First-principles data

Task: estimate the r2SCAN+rVV10 result for Au3Sn2Bi2 [C2/m, monoclinic].
Answer: elastic constant C11 122 GPa, elastic constant C12 59.9 GPa, elastic constant C13 58.9 GPa, elastic constant C22 95.6 GPa, elastic constant C23 56.1 GPa and elastic constant C33 85.7 GPa